DFT (PBEsol) predicts that the band of the Ge-S stretch of SH bonded to Ge (4 modes per cell) on dimerized Ge(100)-(2×1) slab with one Ge–SH and one Ge–H bond per dimer (all Ge–SH on the same side of the row) (1.3 nm² per periodic cell) (remark: not checked against measurements) has a per-cell infrared absorption intensity for light polarized normal to the surface of 19 km/mol.